Compound; Space group; Case; Method; E_surf [J/m^2]
Co3B; Pnma; (001) surface, 6.5 Å film; DFT (PBEsol); 3.06